## Zn5MgO6 [#157]
optB88-vdW results
hole mass (harmonic mean over directions): 0.570 m_e

## GaScP2O8 [#81], (001) plane strained biaxially by -1%
DFT-PBEsol results
remark: doubtful
hole mass (harmonic mean over directions): 5.946 m_e

## CaZnNI [R3m]
DFT (r2SCAN) results
remark: doubtful
hole mass (harmonic mean over directions): 0.448 m_e

## Mn2BiScO6 [#146]
DFT-PBE results
remark: doubtful
hole mass (harmonic mean over directions): 2.995 m_e
largest spin moment on one atom: 4.223 μB

## 1T-HfS2 [#164], (0001) plane strained biaxially by +3%
DFT (r2SCAN) results
hole mass (harmonic mean over directions): 0.696 m_e

## SnGe4SeTe4 [Cm]
DFT-PBEsol results
remark: doubtful: the gap is so narrow that the bands may be inverted
hole mass (harmonic mean over directions): 0.095 m_e

## SnSi3O8 [#12]
GLLB-SC results
hole mass (harmonic mean over directions): 1.515 m_e

## TiZrSr2O6 [#225], (111) plane strained biaxially by -1%
DFT-PBEsol results
remark: doubtful
hole mass (harmonic mean over directions): 1.210 m_e

## SnGeN2 [Ima2], -3% biaxial strain in the (010) plane
DFT-PBE results
hole mass (harmonic mean over directions): 0.574 m_e
energy relative to the unstrained cell: 19.89 meV/atom
mean in-plane stress, positive in tension: -7.529 GPa

## ZrCl4 [P2/c], -3% uniaxial strain along [010]
DFT (LDA) results
remark: doubtful
hole mass (harmonic mean over directions): 1.655 m_e

## CuAu-I AlGaAs2, (001) plane strained biaxially by -1%
rSCAN results
hole mass (harmonic mean over directions): 0.193 m_e
energy relative to the unstrained cell: 2.418 meV/atom
mean in-plane stress, positive in tension: -1.306 GPa

## Sc3In5N8 [#81]
DFT (LDA) results
remark: doubtful
hole mass (harmonic mean over directions): 2.507 m_e